Calculated properties

Al on the Si site in beta-YPS (1 in every 6 substituted) was studied in PBEsol, where its net μ_spin per cell equals 1 μB and its maximum site-projected spin moment equals 0.316 μB.

Within MACE-MPA-0 (machine-learned potential), TiRuO4 (space group I41md, no. 109) is found to have a V/N of 11 Å^3/atom.